With DFT (r2SCAN), we obtain for ordered Ba1.5Ca0.5RhO4 (space group P-3m1) a net spin moment of 0.14 μB per atom.